HSE06 ΔSCF on r2SCAN+rVV10 geometries run on NH2- and NH-covered beta-phase Si3N4(0001) (6.0 and 6.0 per nm², respectively), surface N atom (bonded to 2 H and Si, and to Si of the adsorbate; donating an H bond to N; level with the adsorbate-free surface's top heavy atom) beside intact adsorbed SiCl4, adsorbed at an areal density of 0.67/nm² (remark: its lab check passed, but had no case like this) finished: N 1s binding energy (referenced to the vacuum level of the adsorbate-free surface, calibrated to one measured line) = 403.46 eV, N 1s CLS relative to the substrate component = 3.02 eV
r2SCAN ΔSCF on r2SCAN+rVV10 geometries run on silanol-terminated SiO2 (α-cristobalite, (101) face) with 4.9 single ≡Si–OH sites per nm², N atom (in C4H12N2Si; bonded to 2 C and Si; accepting an H bond from O) of the adsorbed product of the step O-SiH(NMe2)2* + H → O-Si(NMe2)2* + H2 (earlier: SiH(NMe2)3 binds at O-H and loses NMe2 as HNMe2), adsorbed at an areal density of 0.61/nm² (remark: its lab check passed, but had no case like this; the product may have lower forms) finished: N 1s binding energy (referenced to the vacuum level of the adsorbate-free surface, calibrated to one measured line) = 404.41 eV